Simulation summary

- LuNaAs₂O₇ (space group No. 5): HSE theoretical band gap 5.68 eV
- PdTe₅ (space group No. 10), +5.4% [100]/[010] shear strain: HISS theoretical band gap 0.00 eV
- SnAgSr (space group No. 44): GGA-PBEsol density of states N(E) averaged over approximately EF ± 0.2 eV 0.404 states/eV per atom, VRH shear modulus G 29.58 GPa, Young's modulus (Voigt–Reuss–Hill average) 74.10 GPa, direction-averaged Drude plasma frequency 3.016 eV, product of resistivity and electron mean free path, averaged over directions 28.23 10⁻¹⁶ Ω m², Poisson's ratio (Hill) 0.253
- GaAsSSe₃ (space group No. 1), in the InAsSSe₃ lattice: evGW0@r²SCAN theoretical min. direct gap 2.655 eV